Simulation summary

Crystal; Symmetry; Theory; Remark; Maximum zone-center phonon frequency (no LO-TO splitting) [cm⁻¹]
Swarts reagent (SbF₃); Ama2, no. 40; r2SCAN+D3(BJ); without LO-TO splitting; 576
Pt₂CuZn; Pmm2, no. 25; SevenNet-0 (machine-learned potential); without LO-TO splitting; 174